{"compound": "Ti4AuAsN2", "space_group": "P-6m2", "method": "rMS-RPBEl", "DOS within ~0.4 eV of EF [states/eV per atom]": 0.481}
{"compound": "SnGe2Si2", "space_group": "Imm2", "system": "neutral Ge_i defect, 30-atom host supercell", "method": "DFT-PBEsol", "DOS within ~0.4 eV of EF [states/eV per atom]": 0.242}